Calculated properties

| compound | space group | system | method | remark | result |
|---|---|---|---|---|---|
| amorphous SiO2 bearing 2.1 trimethylsiloxy (OSiMe3) groups and 2.1 OH per nm² | - | surface Si atom (bonded to O and 2 C, and to O of the adsorbate; 1.7 Å below the adsorbate-free surface's top heavy atom) beside reacted butanal (turned into C5H11O (with CH3 from the slab, on Si)), coverage 0.69 per nm² | r2SCAN on r2SCAN+rVV10 geometries | one small patch, and a learned potential made the glass; the surface is metastable, as it has a lower form; other products may be lower | Bader charge of Si (ground state) 3.00 e; Bader charge of Si (with the core hole, counting its charge) 2.58 e |
| OH-terminated m-ZrO2(-111) (4.5 bridging OH nm⁻²) | - | Si atom (bonded to O and 3 C) of intact adsorbed SiMe3(OEt), coverage 0.75 per nm² | r2SCAN on r2SCAN+rVV10 geometries | a bond of the surface opens | Bader charge of Si (ground state) 2.89 e; Bader charge of Si (with the core hole, counting its charge) 2.13 e; adsorbate's gain of Bader electrons with the core hole (which overstates the charge transfer) 0.11 |
| bare Si0.5Ge0.5(100), with buckled dimers (p(2×2)) | - | Si atom (bonded to 2 H and 2 I) of intact adsorbed SiH2I2, coverage 0.82 per nm² | r2SCAN on r2SCAN+rVV10 geometries | one random arrangement of the alloy; at best metastable, as a reacted form is lower; less sure, as electrons probably drifted into a level that the hole pulls down | Bader charge of Si (with the core hole, counting its charge) 0.98 e; adsorbate's gain of Bader electrons with the core hole (which overstates the charge transfer) 0.39 |
| Si(100)-(2×1), with one F on each dimer atom | - | surface Si atom (bonded to F and 2 Si, and to C of the adsorbate; 1.4 Å below the adsorbate-free surface's top heavy atom) beside reacted CO2 (inserted into a surface Si-Si bond), coverage 0.85 per nm² | r2SCAN on r2SCAN+rVV10 geometries | other products may be lower | Bader charge of Si (ground state) 1.46 e; Bader charge of Si (with the core hole, counting its charge) 0.44 e |
| clean NiSi(010) (Pnma setting, b the shortest axis) | - | Si atom (bonded to 2 H, and to 2 Ni and Si of the surface) of intact adsorbed SiH2, coverage 0.89 per nm² | r2SCAN on r2SCAN+rVV10 geometries | the thin slab distorts; the surface is metastable, as it has a lower form; at best metastable, as a reacted form is lower; a bond of the surface opens | Bader charge of Si (ground state) 1.35 e; Bader charge of Si (with the core hole, counting its charge) 0.13 e; adsorbate's gain of Bader electrons with the core hole (which overstates the charge transfer) 1.60 |
| bare (111)-oriented copper surface | - | Si atom (bonded to 3 H and N, and to 2 Cu of the surface) of intact adsorbed SiH3(NMe2), coverage 1.14 per nm² | r2SCAN on r2SCAN+rVV10 geometries | - | Bader charge of Si (ground state) 2.27 e; Bader charge of Si (with the core hole, counting its charge) 1.23 e; adsorbate's gain of Bader electrons with the core hole (which overstates the charge transfer) 1.02 |
| cubic ruthenium monoaluminide | Pm-3m, No. 221 | Si diffusing by the vacancy mechanism, starting from Si on Ru's site and a vacancy of Ru, whose lowest pair has Si moved to Al's site | DFT (r2SCAN) | - | Bader charge of Si (in the lowest state) 0.53 e; magnetic moment of Si (in the lowest state) 0 μB; relaxation volume (in the lowest state) 0.8 Å³; shortest Si-Ru distance (in the lowest state) 2.38 Å; shortest Si-Al distance (in the lowest state) 2.84 Å |
| 4H-SiC | P63mc | O on C's site next to S on C's site, 4H polytype, charge 0, on the C site with 4 Si at 1.89 Å and the C site with 4 Si at 1.88 to 1.90 Å | DFT (r2SCAN) | - | Bader charge of Si (one atom 1.8 Å from the defect's centre) 1.91 e; Bader charge of Si (one atom 2.2 Å from the defect's centre) 2.73 e; Bader charge of Si (one atom 2.6 Å from the defect's centre, the lower in value of 2 sorts there) 2.72 e; Bader charge of Si (one atom 2.6 Å from the defect's centre, the higher in value of 2 sorts there) 2.85 e; Bader charge of C (one atom 2.6 Å from the defect's centre) -2.74 e; Bader charge of C (one atom 2.7 Å from the defect's centre) -2.75 e |